Computed values

HSE06 predicts that tin at the titanium position (Sn_Ti) (site 2 of 2) in Ni3Ti-type TiPt₃ (1 in 8) (remark: doubtful: the average over energy may be far from the value at the Fermi level itself, and can even change the other way) has a density of states within about 0.4 eV of the Fermi level of 0.239 states/eV per atom.

HSE12s predicts that a neutral missing indium atom (v_In) in Ca₅Cu₂In in Fmmm, orthorhombic (32-atom cell) has a density of states within about 0.4 eV of the Fermi level of 0.568 states/eV per atom.

vdW-DF2 gives ScAg₃Zn₈ in P3m1, trigonal a density of states within about 0.4 eV of the Fermi level of 0.387 states/eV per atom.

optB88-vdW gives tungsten at the hafnium position (W_Hf) (13-fold site) in Hf₅Te₄ in I4/m, tetragonal (1 in 15) (remark: doubtful: it includes the strain energy of another functional's geometry) a substitution energy of 1.86 eV.

LDA gives Si3Ge2C in Cmc21 a computed band gap of 0.90 eV.

r2SCAN predicts that NbPdGe in Pnma, orthorhombic has a density of states within about 0.4 eV of the Fermi level of 0.543 states/eV per atom.

PBEsol predicts that iron at the tungsten position (Fe_W) in TiNbWAl₅ in P4/mmm, tetragonal (1 in 4) has a substitution energy of -0.56 eV.

PBEsol gives ordered Cu₂HgSiS₂Te₁.₅Se₀.₅ in P1, triclinic (remark: doubtful: the gap is so narrow that the bands may be crossed or inverted) a computed band gap of 0.08 eV.

HSE06 gives selenium at the sulfur position (Se_S) in La₈P₃NS₃ in R3̄m, rhombohedral (1 in 6) a density of states within about 0.4 eV of the Fermi level of 0.524 states/eV per atom.

HSE06 gives ordered In₀.₄Al₀.₆P₀.₈Sb₀.₂(112̄0) in R3m, rhombohedral (8.2 Å film) a computed band gap of 1.65 eV.

HSE06 predicts that Hf₂Nb₃TiC₆(1 1 0) in C2/m, monoclinic (9.0 Å film) has a density of states within about 0.2 eV of the Fermi level of 0.204 states/eV per atom.

SCAN predicts that a neutral missing oxygen atom (v_O) in a sheet of SrO₄Cl₂ (28-atom cell) has a computed widest gap near the Fermi level of 3.161 eV and a computed gap between filled and empty levels of 3.161 eV.

PET-OMat-S (machine-learned potential) gives gallium at the silicon position (Ga_Si) in SiBi₃S₆ in Cmc2₁, orthorhombic (1 in 4) a substitution energy of -0.66 eV.

vdW-DF-cx gives the (010) surface of Bi2InO4F in C2/m (5.1 Å film) (remark: doubtful: it includes the strain energy of another functional's geometry) a surface energy of 1.44 J/m2.

HSE06 predicts that a neutral missing indium atom (v_In) in La₃Pt₂NiIn₃ in P31m, trigonal (27-atom cell) (remark: doubtful: the average over energy may be far from the value at the Fermi level itself, and can even change the other way) has a density of states within about 0.4 eV of the Fermi level of 0.552 states/eV per atom.

HSE06 gives silver at the silicon position (Ag_Si) (site 2 of 3) in orthorhombic barium disilicide in Pnma, orthorhombic (1 in 16) a computed widest gap near the Fermi level of 0.205 eV, a computed gap between filled and empty levels of 0.000 eV, a net spin moment of the cell of 1 μB and a largest spin moment on one atom of 0.099 μB. In experiments on undoped BaSi2 (orthorhombic, BaSi2 type, Pnma), the band gap is 1.3 eV (300 K, indirect; one of two listed values).

PBEsol predicts that UPt in R3̄m, rhombohedral has a density of states within about 0.2 eV of the Fermi level of 2.381 states/eV per atom, a mean Fermi velocity of 2.067 10⁵ m/s and a largest spin moment on one atom of 0.000 μB.

r2SCAN predicts that a (001)-oriented film of Sr₃Rh₄Zn₂ (about 8 Å thick (on the ordered crystal's own axes), with Ir for the outermost Rh) has a magnetic moment of 0.25 μB/atom.

PBEsol+DMFT predicts that silver at the ruthenium position (Ag_Ru) in CrRuIr₆ in P4/mmm, tetragonal (1 in 4) has a largest lasting moment of a d shell in the paramagnet of 1.014 μB and a largest instantaneous moment of a d shell of 2.314 μB.

r2SCAN predicts that a neutral missing ytterbium atom (v_Yb) in YbPd₂Si₂ in I4/mmm, tetragonal (25-atom cell) has a density of states within about 0.4 eV of the Fermi level of 0.495 states/eV per atom.

WC gives cobalt at the silver position (Co_Ag) in silver tetracyanoborate in P4̄3m, cubic (1 in 4) (remark: doubtful: the run may have ended in a false, metastable or unconverged electronic or spin state) a computed widest gap near the Fermi level of 1.851 eV and a computed gap between filled and empty levels of 0.000 eV.

LDA (VWN) predicts that 1T-niobium ditelluride has a density of states within about 0.4 eV of the Fermi level of 0.608 states/eV per atom.

PBEsol+SOC gives PtNi₂(0 0 1) in I4₁/amd, tetragonal (5.5 Å film) a density of states within about 0.2 eV of the Fermi level of 1.630 states/eV per atom, a largest spin moment on one atom of 0.741 μB and a largest orbital moment on one atom, in size of 0.092 μB.

HSE06 gives NbV₂(101̄0) in P6₃/mmc, hexagonal (13.1 Å film) (remark: doubtful: it includes the strain energy of another functional's geometry) a surface energy of 2.80 J/m2.

r2SCAN gives S substituting for O (next to 1 Cd, 3 Na and 2 Sn) in Na2CdSnO4 in P2/m (1 in 16) a lattice constant a of 5.814 Å, a lattice constant b of 3.264 Å, a lattice constant c of 5.859 Å, a mean distance from the doped site to its 6 nearest neighbours of 2.542 Å and a change in volume per atom of 4.311 %.

r2SCAN gives NaRhSe₂(112̄0) in R3̄m, rhombohedral (7.6 Å film) an electron affinity of 4.14 eV.

r2SCAN+D4 gives a neutral Al vacancy (site 5 of 6) in Al6PAs3Sb2 in P3m1 (48-atom cell) (remark: doubtful) a net spin moment of the cell of 0.333 μB and a largest spin moment on one atom of 0.070 μB.

PBEsol gives HfAgZn(101̄0) in P6̄2m, hexagonal (6.7 Å film) a mean distance to the nearest neighbour of 2.751 Å, a distance between the film's outermost nuclei of 4.762 Å and a shortest distance between two atoms of 2.681 Å.

mBEEF predicts that Sr₂CdTeO₆ in C2/m, monoclinic (remark: doubtful) has a hole mass (harmonic mean over directions) of 2.445 m_e.

PBEsol predicts that a (110) film of ErZn (about 7 Å thick, with La for the outermost Er) has a magnetic moment of 0.45 μB/atom.

BEEF-vdW gives ordered HgSn₀.₅Ge₀.₅As₂ in Fmm2, orthorhombic a density of states within about 0.4 eV of the Fermi level of 0.209 states/eV per atom.

r2SCAN+D3(BJ) predicts that ZrSe₂Cl₂ in C2/m, monoclinic has a volume of 24.8 Å³/atom.